Simulation summary

Within PBEsol ΔSCF on r2SCAN geometries, a vacancy of O next to a vacancy of O in InGaZnO4 (P2/m) (Ga and Zn ordered in rows, charge 0, on the O site with 2 Ga at 1.88 to 2.15 Å and 2 Zn at 1.97 Å, atom: Zn with 4 O at 2.01 to 2.26 Å, 1.7 Å from the defect) (remark: such values missed their lab check, which had only other elements) is found to have a Zn 2p core-level binding energy shift from the defect-free crystal of 0.21 eV.